DFT results

Formula & System & Functional & Cu 2p3/2 binding energy (referenced to the Fermi level, calibrated to one measured line) [eV] & Cu 2p3/2 binding energy shift relative to the substrate peak [eV] \\
\hline
bare Cu(100) slab & surface Cu atom (bonded to 8 Cu, and to O of the adsorbate; 0.1 Å above the adsorbate-free surface's top heavy atom; one of 4 alike) beside intact adsorbed OH, adsorbed at a surface density of 0.99 × 10¹⁴ per cm² & PBEsol ΔSCF on r²SCAN+rVV10 geometries & 932.38 & -0.43 \\